[HSE06 hybrid DFT] nitrogen-on-oxygen substitutional defect in amorphous indium-gallium-zinc oxide (In:Ga:Zn molar ratio of 2:1:1), EF − E_CBM = 0, vs. ½N₂ and ½O₂ (remark: a learned potential made the glass; not checked against measurements, and a related check on crystals missed): standard deviation over sites of the formation energy (charge +1) = 0.42 eV, standard deviation over sites of the formation energy (charge -1) = 0.26 eV
[HSE06 ΔSCF on r2SCAN geometries] In-Ga-Zn oxide (amorphous, 3:1:2 metal atomic ratio), non-defective cell, melt-quench realization 7 (remark: such values missed their lab check; a learned potential made the glass): change in the mean binding-energy difference O 1s less In 3d (relative to crystalline In2O3) = -0.03 eV, change in the mean binding-energy difference O 1s less Ga 2p (relative to crystalline β-Ga2O3) = -0.46 eV, change in the mean binding-energy difference O 1s less Zn 2p (relative to crystalline ZnO) = -0.39 eV
[DFT-LDA] perovskite SrTiO3 with 1 Hf for Ti in 4 formula units, (001) film clamped to the lattice of SrRuO3, space group P1, pseudocubic axes a ≤ b (remark: not checked against measurements; functionals give different space groups; for one orientation of the dopants; omits the quantum motion that keeps real SrTiO3 non-polar; includes local shifts around the defects): mean polar displacement of Ti along a = 0.001 Å, mean polar displacement of Ti along b = 0.001 Å, mean polar displacement of Ti along c = 0.074 Å
[ωB97M-V//ωB97X-D3(BJ)] gaseous TaEt⁻, quartet, anion of: ethyltantalum (remark: the doublet is spin-contaminated, so the true gap may differ much): electronic energy of the doublet relative to the quartet = 0.51 eV
[r2SCAN+rVV10//PBE0-D3(BJ)] the gas-phase reaction cyclo[C(CH2CH3)CH2CH2CHCHCH] → cyclo[C(CH2)CH2CH2CHCHCH] + CH3: reaction enthalpy at 298 K = 244.7 kJ/mol
[harmonic transition-state theory on r2SCAN+rVV10//rev-vdW-DF2] reaction Al(N(CH3)2)(iPr-amd)* → Al(iPr-amd)* + N(CH3)2* on Al-terminated θ-CuAl2(001), iPr-amd: N,N'-diisopropylacetamidinate (remark: the same calculation in rev-vdW-DF2 missed its lab check on barriers): log10 of the forward rate constant in s⁻¹ (200 °C) = 1.3, log10 of the forward rate constant in s⁻¹ (300 °C) = 3.5, log10 of the forward rate constant in s⁻¹ (400 °C) = 5.1, log10 of the backward rate constant in s⁻¹ (300 °C, per site at unit coverages) = 6.7
[r2SCAN-D4//ωB97X-D3(BJ)] gaseous YCl2I, name: dichloroiodoyttrium (remark: not checked against measurements; probably a little low, as the bonds to iodine come out too short): vertical electron affinity = 1.58 eV, anion vertical detachment energy = 1.78 eV
[r2SCAN-D4//ωB97X-D3(BJ)] the gas-phase ion-pair formation e⁻ + AuCl(CO) → Au(CO)⁺ + Cl⁻ + e⁻ (remark: not checked against measurements): thermochemical threshold energy at 0 K = 9.01 eV
[B2GP-PLYP-D3(BJ)//ωB97X-D3(BJ)] gaseous WSF2⁻, doublet, anion of: difluorosulfidotungsten: electronic energy of the quartet relative to the doublet = 0.39 eV
[r2SCAN+rVV10] few-layer MoSe₂ (N = 3) in the AbA CaC AbA configuration, site order: bottom to top, uppercase = anion (remark: not checked against measurements): interlayer binding energy (per interface) = 21.54 meV/Å²
[rev-vdW-DF2] Al₃Sc(111) slab with one B atom substituted at the Sc site 4.9 Å below its Al/Sc-terminated surface, B does not stay on-site when relaxed: height of B above the clean surface's top atoms = -3.90 Å, displacement of B from the lattice site = 1.71 Å, distance from B to the nearest Al = 2.11 Å, distance from B to the nearest Sc = 2.39 Å, Bader charge of B = -2.68 e, largest displacement of a host atom = 0.12 Å
[r2SCAN-D4//ωB97X-D3(BJ)] gas-phase dissociation Ru(allyl)Br(CO) → Ru(allyl)(CO) + Br (remark: not checked against measurements): bond dissociation energy at 0 K = 3.66 eV